First-principles data

[DFT (PBE)] HfNbGe4 (#22), -3% biaxial strain in the (001) plane: longest distance from Ge to its first shell of neighbours = 3.391 Å, strain normal to the (001) plane = 1.597 %
[DFT (PBEsol)] iron digermanide (#69), -1% biaxial strain in the (001) plane: longest distance from Ge to its first shell of neighbours = 3.084 Å, strain normal to the (001) plane = 0.541 %
[DFT (PBE)] Pd2Ni2GeSi3 (Pm), -0.75% uniaxial strain along [001]: longest distance from Ge to its first shell of neighbours = 2.697 Å, mean transverse strain = 0.292 %
[DFT (PBEsol)] MgGeO2 (#38): longest distance from Ge to its first shell of neighbours = 2.172 Å
[r2SCAN meta-GGA] Sn3PbGe4Si4 (#8), -0.5% uniaxial strain along [010]: longest distance from Ge to its first shell of neighbours = 2.662 Å, mean transverse strain = 0.105 %
[DFT (PBEsol)] ordered Ge0.75Si0.25 (#8), +1.5% biaxial strain in the (001) plane: longest distance from Ge to its first shell of neighbours = 2.496 Å, strain normal to the (001) plane = -0.916 %
[DFT (PBEsol)] ordered GeS0.5Te0.5 (#6), -1% biaxial strain in the (001) plane: longest distance from Ge to its first shell of neighbours = 2.540 Å, strain normal to the (001) plane = 0.107 %
[DFT (PBEsol)] Ni5Ge3 (#15), -1% biaxial strain in the (100) plane: longest distance from Ge to its first shell of neighbours = 2.662 Å, strain normal to the (100) plane = 1.012 %
[DFT (PBE)] Zn2SnGeN4 (#7), at 5 GPa: longest distance from Ge to its first shell of neighbours = 1.880 Å, change in volume = -3.137 %
[DFT (PBE)] CoNi3Ge2Si2 (#6), -2.25% biaxial strain in the (001) plane: longest distance from Ge to its first shell of neighbours = 2.662 Å, strain normal to the (001) plane = 2.292 %
[DFT (PBEsol)] Ti4Nb4Si5Ge3 (#6), +0.75% uniaxial strain along [100]: longest distance from Ge to its first shell of neighbours = 3.099 Å, mean transverse strain = -0.303 %
[r2SCAN meta-GGA] ordered CoGe0.5Si0.5 (#4), -0.75% uniaxial strain along [100]: longest distance from Ge to its first shell of neighbours = 2.816 Å, mean transverse strain = 0.228 %
[rev-vdW-DF2] ordered GeS0.25Se0.75 (#6), at 4 GPa: longest distance from Ge to its first shell of neighbours = 2.590 Å, change in volume = -9.418 %
[DFT (PBEsol)] ordered TiSi0.5Ge1.5 (#21), +1% biaxial strain in the (001) plane: longest distance from Ge to its first shell of neighbours = 3.311 Å, strain normal to the (001) plane = -0.365 %
[DFT (PBEsol)] barium monogermanide (#63), +2% uniaxial strain along [001]: longest distance from Ge to its first shell of neighbours = 2.650 Å, mean transverse strain = -0.414 %
[DFT (PBE)] ordered GeS0.5Se1.5 (#5), -0.8% uniaxial strain along [001]: longest distance from Ge to its first shell of neighbours = 2.400 Å, mean transverse strain = 0.126 %
[DFT (PBEsol)] ordered Si0.5Ge0.5 (#8), +3.6% biaxial strain in the (001) plane: longest distance from Ge to its first shell of neighbours = 2.515 Å, strain normal to the (001) plane = -2.264 %
[r2SCAN meta-GGA] ordered PtGe0.5Si0.5 (#51), +2% biaxial strain in the (001) plane: longest distance from Ge to its first shell of neighbours = 2.635 Å, strain normal to the (001) plane = -1.115 %
[rev-vdW-DF2] Ge2NF (#39), at 4.5 GPa: longest distance from Ge to its first shell of neighbours = 2.044 Å, change in volume = -6.600 %
[r2SCAN meta-GGA] Sn5Ge11 (Pm), +1.6% biaxial strain in the (001) plane: longest distance from Ge to its first shell of neighbours = 2.673 Å, strain normal to the (001) plane = -0.550 %
[DFT (PBE)] Si3CGe2 (Imm2), +1% uniaxial strain along [010]: longest distance from Ge to its first shell of neighbours = 2.425 Å, mean transverse strain = -0.212 %
[DFT (PBEsol)] Ge2Si (#44): longest distance from Ge to its first shell of neighbours = 2.454 Å
[r2SCAN meta-GGA] HfTi7Si7Ge (#6), +3% biaxial strain in the (001) plane: longest distance from Ge to its first shell of neighbours = 2.850 Å, strain normal to the (001) plane = -1.540 %
[DFT (PBE)] SnGeSi4N8 (#6), -2% biaxial strain in the (001) plane: longest distance from Ge to its first shell of neighbours = 1.859 Å, strain normal to the (001) plane = 1.352 %
[DFT (PBE)] SnGeO4 (P21/c), +0.75% biaxial strain in the (100) plane: longest distance from Ge to its first shell of neighbours = 2.004 Å, strain normal to the (100) plane = -0.507 %
[DFT (PBEsol)] Pb4C3Ge (#38), +1% uniaxial strain along [001]: longest distance from Ge to its first shell of neighbours = 2.607 Å, mean transverse strain = -0.330 %
[DFT (PBE)] Pt7NiGe4Si4 (#6), +1% biaxial strain in the (001) plane: longest distance from Ge to its first shell of neighbours = 3.011 Å, strain normal to the (001) plane = -1.048 %
[DFT (PBEsol)] WGeSi (Cm), -1.2% uniaxial strain along [100]: longest distance from Ge to its first shell of neighbours = 2.695 Å, mean transverse strain = 0.199 %
[r2SCAN meta-GGA] Si8C5Ge3 (Cm), -2.4% uniaxial strain along [001]: longest distance from Ge to its first shell of neighbours = 2.329 Å, mean transverse strain = 0.575 %
[DFT (PBE)] Mg6SiSnGe (#44), +0.8% biaxial strain in the (010) plane: longest distance from Ge to its first shell of neighbours = 2.826 Å, strain normal to the (010) plane = -0.390 %
[r2SCAN meta-GGA] W3MoGeSi7 (#6), -1% biaxial strain in the (010) plane: longest distance from Ge to its first shell of neighbours = 2.647 Å, strain normal to the (010) plane = 0.352 %
[DFT (PBEsol)] LaPt2GeSn (#25): longest distance from Ge to its first shell of neighbours = 2.609 Å